crystal & symmetry & system & theory & remark & result \\
\hline
TiSi2 & Cmcm & 0.2 at.% excess Ti & RPBE + transition-state theory with r²SCAN vibrations & the same calculation in r2SCAN missed its lab check on diffusion in compounds; leaves out a mechanism that could be faster; a lower path may exist & E$_{a}$(D$_{f}$.u., ∥ c, 300 °C) for net transport of whole formula units, non-tracer 4.56 eV; log10 of the mass-transport (not tracer) diffusion coefficient of whole formula units in cm²/s at 100 °C along the c axis -58.1; log10 of the mass-transport (not tracer) diffusion coefficient of whole formula units in cm²/s at 300 °C along the c axis -36.7; log10 of the mass-transport (not tracer) diffusion coefficient of whole formula units in cm²/s at 400 °C along the c axis -30.8 \\
Cu$_{2}$Al$_{3}$ & P$\bar{3}$m1 & off-stoichiometric, +0.2 at.% Cu & PBEsol + transition-state theory with r²SCAN vibrations & the same calculation in r2SCAN missed its lab check on diffusion in compounds; a lower path may exist & E$_{a}$(D$_{f}$.u., ∥ c, 300 °C) for net transport of whole formula units, non-tracer 1.39 eV; log10 of the mass-transport (not tracer) diffusion coefficient of whole formula units in cm²/s at 100 °C along the c axis -20.1; log10 of the mass-transport (not tracer) diffusion coefficient of whole formula units in cm²/s at 300 °C along the c axis -13.4; log10 of the mass-transport (not tracer) diffusion coefficient of whole formula units in cm²/s at 400 °C along the c axis -11.6 \\
titanium monosilicide (TiSi) & Pnma & off-stoichiometric, +0.2 at.% Si & PBEsol + transition-state theory with r²SCAN vibrations & the same calculation in r2SCAN missed its lab check on diffusion in compounds; leaves out a mechanism that could be faster; a lower path may exist & E$_{a}$(D$_{f}$.u., ∥ a, 300 °C) for net transport of whole formula units, non-tracer 3.88 eV; log10 D$_{a}$ of whole formula units (D$_{a}$ in cm²/s, net transport along a, not tracer) at 100 °C -55.7; log10 D$_{a}$ of whole formula units (D$_{a}$ in cm²/s, net transport along a, not tracer) at 300 °C -37.5; log10 D$_{a}$ of whole formula units (D$_{a}$ in cm²/s, net transport along a, not tracer) at 400 °C -32.4 \\
Al2Ca & Fd-3m & 0.2 at.% excess Ca & r²SCAN + transition-state theory with r²SCAN vibrations & this method missed its lab check on diffusion in compounds; a lower path may exist & local Arrhenius slope −k$_{B}$ ∂ln D/∂(1/T) at 300 °C for net-transport, non-tracer D of whole formula units 1.50 eV; log10[D$_{f}$.u. (cm² s⁻¹)] for net mass transport of complete formula units, not tracer diffusion, at 100 °C -24.8; log10[D$_{f}$.u. (cm² s⁻¹)] for net mass transport of complete formula units, not tracer diffusion, at 300 °C -17.7; log10[D$_{f}$.u. (cm² s⁻¹)] for net mass transport of complete formula units, not tracer diffusion, at 400 °C -15.7; pre-exponential term in the Arrhenius fit of the net-transport diffusivity of entire formula units (not a tracer diffusivity) 3e-05 cm²/s; formula-unit diffusion activation volume for net mass transport, not tracer diffusion 0.79 atomic volumes \\